DFT results

compound & space group & case & functional & remark & surface energy [J/m²] & experiment \\
\hline
β-Si3N4 & P63/m & (0001) surface, 5.8 Å film & PET-MAD-S 1.6 (machine-learned potential) & - & 2.89 & Si3N4 (phase not stated): mean surface energy = 1.8 J/m² (clean powder surface) \\
B3N2As & C2/m & (100) surface, 16.2 Å film & DFT (LDA) & doubtful: it includes the strain energy of another functional's geometry & 0.43 & - \\
calcium hexaboride (1 1 0) surface & Pm-3m & film thickness 14.6 Å & PET-MAD-S 1.6 (machine-learned potential) & - & 3.44 & - \\
BSbO$_{4}$ (1 0 0) surface & I-4 & film thickness 9.6 Å & DFT-r2SCAN & - & 1.25 & - \\
monoclinic InGaO$_{3}$ (1 0 0) surface & - & film thickness 6.5 Å & revPBE+D3(BJ) & doubtful: it includes the strain energy of another functional's geometry & 0.72 & - \\
PtNiGe$_{2}$ (0 1 0) surface & P2$_{1}$/c & film thickness 5.9 Å & DFT-r2SCAN & doubtful: it includes the strain energy of another functional's geometry & 1.04 & - \\
B2 TiFe (1 1 0) surface & - & film thickness 12.4 Å & r²SCAN+rVV10 & doubtful: it includes the strain energy of another functional's geometry & 3.21 & - \\
Pt$_{2}$GeSi (0 1 0) surface & Pmc2$_{1}$ & film thickness 6.0 Å & PET-OMat-S (machine-learned potential) & - & 1.44 & - \\
tin monosulfide (0 1 0) surface & Pnma & film thickness 6.0 Å & WC & doubtful: it includes the strain energy of another functional's geometry & 0.58 & - \\
wurtzite beryllium selenide (11-20) surface & P6$_{3}$mc & film thickness 11.0 Å & DFT-PBE & - & 0.43 & - \\
AgCuAl & R3m & (11-20) surface, 4.3 Å film & DFT-PBE & - & 1.13 & - \\
KSrCO$_{3}$F (11-20) surface & P-6m2 & film thickness 10.5 Å & DFT-PBE & doubtful: it includes the strain energy of another functional's geometry & 0.42 & - \\
MnGa (0 0 1) surface & P2$_{1}$3 & film thickness 7.1 Å & PET-OMat-S (machine-learned potential) & - & 1.16 & - \\
LuInO$_{3}$ (1 0 0) surface & C2/m & film thickness 11.7 Å & PBE+D4 & doubtful: it includes the strain energy of another functional's geometry & 1.15 & - \\
W2MoSi6 & C222 & (001) surface, 6.6 Å film & WC & doubtful: it includes the strain energy of another functional's geometry & 2.37 & - \\
V$_{2}$MoRu (1 1 0) surface & Fm-3m & film thickness 4.2 Å & DFT-r2SCAN & - & 2.88 & - \\
Mg$_{4}$SiGe (1 0 1) surface & P4/mmm & film thickness 7.2 Å & DFT-PBE & - & 0.58 & - \\
TaNbN$_{2}$ (11-20) surface & P-6m2 & film thickness 4.4 Å & PET-MAD-S 1.6 (machine-learned potential) & - & 2.64 & - \\
HZO (0 1 0) surface & Pc & film thickness 10.5 Å & SevenNet-l3i5 (machine-learned potential) & doubtful: the cells may differ in a second way, such as a distortion that only some of them made, so their differences needn't come from the stated change & 0.99 & - \\
PdNiGe$_{2}$ (1 0 0) surface & Pmn2$_{1}$ & film thickness 5.3 Å & DFT-PBE & - & 1.12 & - \\
MoWSi$_{4}$ (1 0 0) surface & Cmmm & film thickness 9.0 Å & DFT (LDA) & doubtful: it includes the strain energy of another functional's geometry & 2.67 & - \\
Ga$_{3}$P$_{2}$Sb (11-20) surface & P3m1 & film thickness 6.0 Å & PET-OMAD-S (machine-learned potential) & - & 0.66 & - \\
TaNb$_{3}$ (1 1 0) surface & Fm-3m & film thickness 4.7 Å & DFT-PBEsol & doubtful: it includes the strain energy of another functional's geometry & 2.41 & - \\
Zr2SnSiO8 & I-4m2 & (100) surface, 10.2 Å film & SevenNet-0 (machine-learned potential) & - & 0.54 & - \\
tetrataenite (NiFe) & - & (1 0 1) surface plane, film thickness 16.5 Å & DFT-PBE & - & 2.14 & - \\
loellingite iron diarsenide (1 0 0) surface & - & film thickness 7.9 Å & DFT-PBEsol & doubtful & 2.35 & - \\
Cd$_{4}$S$_{3}$Te (11-20) surface & R-3m & film thickness 5.8 Å & MACE-MPA-0 (machine-learned potential) & - & 0.47 & - \\
WMoN$_{2}$ (11-20) surface & P3m1 & film thickness 7.4 Å & DFT-PBE & - & 1.25 & - \\
TiTaNbC3 & P3m1 & (11-20) surface, 6.2 Å film & DFT-r2SCAN & - & 3.55 & - \\
LaPt$_{2}$Si$_{2}$ (1 0 0) surface & P4/nmm & film thickness 4.3 Å & DFT-PBE & - & 1.23 & - \\
calcium oxide (0 0 1) surface & - & film thickness 19.4 Å & rigid-ion Morse (force field) & - & 0.81 & CaO (Fm-3m): mean surface energy = 1.37 J/m² (powder, 296 K, surface enthalpy from heat of solution, heat of dissolution) \\
Fe$_{3}$CoPdNi (0 1 0) surface & Amm2 & film thickness 7.1 Å & DFT (LDA) & - & 2.77 & - \\